{"formula": "amorphous Si3N4 with 4.3 NH2 and 4.3 NH per nm²", "case": "reaction RuO4 → RuO4* (in which the surface's Si-N bond parts) at a full inhibitor layer of butylamine (bound by BuNH2 → C4H11N*; 1.7 per nm²), 1.16 nm² cell, gas at 10 Pa", "xc": "transition-state theory on HSE06-D3(BJ)//r2SCAN+rVV10", "remark": "not checked against measurements; from a constrained structure, not a true saddle; its edge-sharing tetrahedra may be unusually reactive; one patch of a glass that a learned potential made; the adsorbed precursor is ionized, so this holds only at about one per cell; the slab has a lower form; with estimated vibrations", "log10(k/s⁻¹) from the adsorbed state at 250 °C": -23.2}
{"formula": "bare Ru(0001) slab", "case": "reaction Ru(cymene)(chd) → Ru(cymene)* + chd* (Ru(cymene)(chd) = (1,3-cyclohexadiene)(p-cymene)ruthenium) at a full inhibitor layer of butanethiol (bound by BuSH → C4H9S* + ½ H2; 5.7 per nm²), A = 1.57 nm², P = 10 Pa", "xc": "transition-state theory on optB88-vdW//r2SCAN+rVV10", "remark": "not checked against measurements; a surface atom is drawn up, over an unknown barrier; from a constrained structure, not a true saddle; its electronic state is in doubt; with estimated vibrations", "log10(k/s⁻¹) from the adsorbed state at 250 °C": -66.0}
{"formula": "methylated a-SiO2 slab modeling SiOCH, bearing 2.8 Si-CH3 groups and 1.4 OH groups per nm²", "case": "reaction hexyne → C6H10(CH3)* (in which the surface's Si-C bond parts, with what it took from the surface in brackets; hexyne = 3-hexyne), A = 1.45 nm², P = 10 Pa", "xc": "transition-state theory on optB88-vdW//r2SCAN+rVV10", "remark": "r2SCAN+rVV10 missed its lab check on sticking probabilities; one patch of a glass that a learned potential made; the slab may have a lower form; with estimated vibrations", "log10(k/s⁻¹) from the adsorbed state at 250 °C": -22.9}
{"formula": "bare TiN(100) slab", "case": "reaction [C6H5S]* + Ru(tmm)(CO)3 → [C6H5S]Ru(tmm)(CO)2* + CO (Ru(tmm)(CO)3 = tricarbonyl(trimethylenemethane)ruthenium) at a full inhibitor layer of benzenethiol (bound by PhSH → C6H5S* + ½ H2; 2.8 per nm²), less one molecule per cell,, A = 1.78 nm², P = 10 Pa", "xc": "transition-state theory on optB88-vdW//r2SCAN+rVV10", "remark": "not checked against measurements; an unconfirmed saddle; its electronic state is in doubt; with estimated vibrations", "log10(k/s⁻¹) from the adsorbed state at 250 °C": -2.5}
{"formula": "a-Al2O3 with an OH site density of 7.2 sites/nm²", "case": "reaction Zr(NMe2)4 → Zr(NMe2)3* + NMe2* (Zr(NMe2)4 = tetrakis(dimethylamido)zirconium), A = 1.11 nm², P = 10 Pa", "xc": "transition-state theory on rev-vdW-DF2//r2SCAN+rVV10", "remark": "this method missed its lab check on sticking probabilities; crowded by its periodic images; includes a surface proton's move; one patch of a glass that a learned potential made; other bonds change too; the saddle may be that of another motion; the slab has a lower form; with estimated vibrations", "log10(k/s⁻¹) from the adsorbed state at 250 °C": 2.5}
{"formula": "bare W(110) slab", "case": "reaction Ta(NtBu)(NMe2)3 → Ta(NtBu)(NMe2)2* + NMe2* (Ta(NtBu)(NMe2)3 = (tert-butylimido)tris(dimethylamido)tantalum) at a full inhibitor layer of (dimethylamino)trimethylsilane (bound by SiMe3(NMe2) → SiC5H14N* + ½ H2; 2.0 per nm²), A = 1.48 nm², P = 10 Pa", "xc": "transition-state theory on rev-vdW-DF2//r2SCAN+rVV10", "remark": "not checked against measurements; the inhibitors move aside, over an unknown barrier; with estimated vibrations", "log10(k/s⁻¹) from the adsorbed state at 250 °C": -16.3}
{"formula": "a-HfO2 with an OH site density of 6.7 sites/nm²", "case": "reaction EtOH → OEt* + H* (by O-H scission; EtOH = ethanol), A = 1.19 nm², P = 10 Pa", "xc": "transition-state theory on HSE06-D3(BJ)//r2SCAN+rVV10", "remark": "r2SCAN+rVV10 missed its lab check on sticking probabilities; one patch of a glass that a learned potential made; with estimated vibrations", "log10(k/s⁻¹) from the adsorbed state at 250 °C": 8.4}
{"formula": "bare Mo(110)", "case": "reaction MoCl5 → MoCl4* + Cl* at a full inhibitor layer of methanesulfonic acid (bound by MeSO3H → CH3SO3* + ½ H2; 5.9 per nm²), 1.54 nm² cell, gas at 10 Pa", "xc": "transition-state theory on rev-vdW-DF2//r2SCAN+rVV10", "remark": "not checked against measurements; each molecule is taken to wait as the bound ion; the adsorbed precursor is ionized, so this holds only at about one per cell; the inhibitors move aside, over an unknown barrier; with estimated vibrations", "log10(k/s⁻¹) from the adsorbed state at 400 °C": -10.6}